Q: What does rev-vdW-DF2 give for the band of the symmetric Si-H stretch of SiH3 bonded to Ge (one mode per cell) at the reacting site after the step SiH4(g) → SiH3* + H* (at the two atoms of one dimer (bare Ge and bare Ge)) on otherwise H-terminated Si(001)-2×1 (supercell cross-section 2.4 nm²) (remark: the product may have lower forms)?
A: The harmonic wavenumber is 2130 cm-1.